Computed values

SrY₂F₈ (P4/mmm, #123) / vdW-DF-C09 (remark: without LO-TO splitting) / maximum zone-center phonon frequency (no LO-TO splitting): 460 cm-1
lead monoxide (PbO) (Pmn2₁, #31) / r2SCAN+rVV10 / lattice parameter a: 3.494 Å / lattice constant b: 6.045 Å / c lattice constant: 3.545 Å / density: 9.901 g/cm³ / mean nearest-neighbour (NN) spacing: 2.225 Å [measured: PbO (phase not stated): density 9.5 g/cm³ (given as specific gravity)]
RhCo3Ag (R3m) / GGA-PBEsol / atomic volume: 12.5 Å3/atom
zinc diphosphide (ZnP₂) (R3m, #160), +1% isotropic strain within the (112̄0) plane / r²SCAN / electronic density of states near the Fermi level (within about 0.2 eV): 0.309 states/eV per atom / Fermi-surface average of vF: 9.663 10⁵ m/s / energy relative to the unstrained structure: 1.467 meV per atom / mean in-plane stress σ∥ (positive = tensile): 1.548 GPa